With r2SCAN shifted to the HSE06 gap, we obtain for monoclinic Bi2CaO4 [#12] an onset of direct absorption at 1 per μm of 3.59 eV, a calculated onset above band gap of 0.68 eV, an onset of direct absorption at 10 per μm of 4.47 eV, a direct absorption at 589 nm of 0.00 per μm and an efficiency of an ideal solar cell 0.5 μm thick by direct absorption of 1.2 %.

With r²SCAN, we obtain for LaYIr2P2O2 [P4mm] a field gradient Vzz (La) of 0.92 ×10²¹ V/m², a field gradient's asymmetry (La) of 0.00, a quadrupole coupling size (La) of 4.59 MHz, a highest NQR line (La) of 0.984 MHz, a field gradient Vzz (Y) of 7.31 ×10²¹ V/m² and a field gradient's asymmetry (Y) of 0.00.

Calculations on K2AuCl4 [P4/mmm] with r2SCAN+rVV10 yield a largest spin moment within a sphere of 0.40 μB.

Calculations on rhombohedral O4PmPu [#166] with r2SCAN+U yield a net moment without 4f moments of 3 μB per formula unit and a magnetisation without 4f moments of 0.44 T.

Calculations on trigonal Cl6PuZn [#162] with HSE06 yield a calculated least direct gap of 2.66 eV.

With r²SCAN, we obtain for orthorhombic Au8In2Mg [#71] a bulk modulus of 116 GPa.

With r²SCAN, we obtain for hexagonal Ge3LaTi [#194] a volume of 20.4 Å³/atom.

Calculations on tetragonal HfPd6Sc [#123] with r²SCAN yield a nearest neighbours (Hf–Pd) of 2.80 Å, a nearest neighbours (Pd–Pd) of 2.80 Å and a nearest neighbours (Sc–Pd) of 2.81 Å.